Within DFT (PBEsol), CaPd3V4O12 (Im-3, cubic) is found to have a DOS within ~0.4 eV of E_F of 0.484 states/eV per atom, a spin polarisation in the vicinity of the Fermi level of 45.21 % and a largest local magnetic moment (spin contribution) of 0.814 μ_B.